AlIn₃Sb₄ (ε = −2%)
functional: VASP (mBJ)
radiative coefficient B: 1.03 10⁻¹⁰ cm³/s
log10 of the direct electron Auger coefficient Cn: -29.33 cm⁶/s
log10 of the direct hole Auger coefficient Cp: -29.09 cm⁶/s
height of the lowest X or L valley: 0.209 eV

SrIrBe2 (R-3m), (10-17) surface
functional: DFT-r2SCAN
surface energy: 1.08 J/m²